Simulation summary

Within DFT-LDA, tetragonal intermetallic Co₂AgCu₂ [I4mm] is found to have a net magnetic moment μ of 0.58 μ_B/atom.